First-principles data

Task: estimate the PBE+D3(BJ) result for ZrPtS2Se2 (P2/m).
Answer: V/N 21 Å³ per atom